formula, symmetry, system, functional, remark, result
Ta4Mo, I4/mmm, "(101) face, film thickness 9.5 Å", rMS-RPBEl, doubtful: it includes the strain energy of another functional's geometry, surface energy γ 2.93 J m⁻²
BaZn2Bi2, I4/mmm, -, GGA-PBEsol, -, mean density of states in a window of roughly ±0.4 eV centred on EF 0.245 states/eV per atom
LiCaGaF6, P312, "neutral F vacancy (V_F), 27 atoms per supercell", HSE, -, theoretical widest gap in the density of states around EF 5.013 eV; theoretical gap between the highest occupied and lowest unoccupied levels 1.920 eV; total spin magnetic moment of the cell 1 Bohr magnetons; largest on-site spin moment 0.167 Bohr magnetons
cation-ordered rock salt Li3NbO4, -, "substitutional Pb impurity at the Li site (Pb_Li), 1 in every 12 substituted", r²SCAN, -, total spin magnetic moment of the cell 1 Bohr magnetons; largest on-site spin moment 0.403 Bohr magnetons
K2MnH6, Fm-3m, -, PET-OMat-S (machine-learned potential), -, G_VRH 7.48 GPa; Young's modulus (Voigt–Reuss–Hill average) 19.26 GPa; elastic modulus C11 25.13 GPa; elastic modulus C12 10.09 GPa; elastic modulus C44 7.46 GPa; Poisson's ratio (Voigt–Reuss–Hill average) 0.287
HfCoSi2, Cmcm, "(001) face, film thickness 13.6 Å", HSE, -, work function 4.49 eV
FrRbO4, C2/m, "(010) face, film thickness 8.5 Å", r²SCAN, -, average nearest-neighbor distance ⟨dNN⟩ 1.852 Å; slab thickness d between the centres of the outermost atoms 6.475 Å; separation of the closest pair of atoms 1.304 Å
Rb3NiO2, -, "(100) surface slab, approximately 9 Å thick", GGA-PBEsol, -, work function 1.91 eV